Computed values

(001)-oriented Cr₂Nb₂C₃ surface in #12, no spin
functional: GGA-PBEsol
surface energy: 2.57 J/m²

(112̄2)-oriented In₂RbAs₂ surface in #194
functional: r²SCAN+rVV10
surface energy: 0.37 J/m²

(210)-oriented orthorhombic CoMnSi surface in #62
functional: r²SCAN
surface energy: 2.12 J/m²

(102)-oriented alumina surface in #33
functional: r²SCAN
surface energy: 1.84 J/m²
expt.: Al2O3 (phase not stated): mean surface energy = 0.905 J/m² (face)